First-principles data

monoclinic Rb4SSe4Te (Cm, #8) by MS2 (remark: doubtful: it includes the strain energy of another functional's geometry) -> mixing enthalpy with respect to Cmc21 Rb2TeSe2 and Cmc21 Rb2SSe2 2.280 meV atom⁻¹